Crystal & Symmetry & Theory & Theoretical E$_g$^dir [eV] & experimental value \\
\hline
high-temperature clinoenstatite (MgSiO3) & C2/c & HSE & 6.73 & MgSiO3 (enstatite, Pbca): band gap 8.8 eV (300 K, normal-incidence specular reflectance) \\